Calculated properties

PBE linear response, mean field gives YFe2Co3 (P6/mmm, no. 191) (transition: Curie) a mean-field Curie temperature from linear-response theory of 1888 K.
r2SCAN linear response, mean field predicts that ZnFe3O6 (R3) (transition: Curie) has a mean-field Curie temperature from linear-response theory of 1103 K.
PBE linear response, mean field gives MnNiGe (P-62m, no. 189) (transition: Curie) a mean-field Curie temperature from linear-response theory of 683 K.
r2SCAN linear response, mean field gives Sr2CrOsO6 (R-3) (transition: Curie) a mean-field Curie temperature from linear-response theory of 797 K.
PBE linear response, mean field predicts that Mn2NiBi2 (P63mc, no. 186) (transition: Curie) has a mean-field Curie temperature from linear-response theory of 782 K.
r2SCAN linear response, mean field predicts that Mn3Se4 (C2/m) (transition: Curie) has a mean-field Curie temperature from linear-response theory of 688 K.
r2SCAN linear response, mean field gives NiPtO2 (R-3m) (transition: Curie) a mean-field Curie temperature from linear-response theory of 496 K.
LDA linear response, mean field gives YFe4Co8 (I4/mmm, no. 139) (transition: Curie) a mean-field Curie temperature from linear-response theory of 1654 K.
r2SCAN linear response, mean field gives FeOF (Cm) (transition: Curie) a mean-field Curie temperature from linear-response theory of 1042 K.
PBE linear response, mean field predicts that CoRh2Zn (P4/mmm, no. 123) (transition: Curie) has a mean-field Curie temperature from linear-response theory of 570 K.
r2SCAN linear response, mean field gives Mn2FeSi (F-43m, no. 216) (transition: Curie) a mean-field Curie temperature from linear-response theory of 1117 K.
the spins' linear response (PBE+U, then mean field) predicts that Eu2NBr (P63/mmc) (transition: Curie) has a mean-field Curie temperature from linear-response theory of 120 K and a Weiss constant θ from linear-response Jij of 120 K.
PBE+U linear response, mean field predicts that Mn3OsO6 (P1, no. 1) (transition: Curie) has a mean-field Curie temperature from linear-response theory of 620 K.
PBE linear response, mean field gives Mn2ZnGa (P4/mmm, no. 123) (transition: Curie) a mean-field Curie temperature from linear-response theory of 512 K.
PBE linear response, mean field gives Fe4BeP (I422, no. 97) (transition: Curie) a mean-field Curie temperature from linear-response theory of 1422 K.
PBE linear response, mean field gives L12 Fe3Ge (transition: Curie) a mean-field Curie temperature from linear-response theory of 1183 K.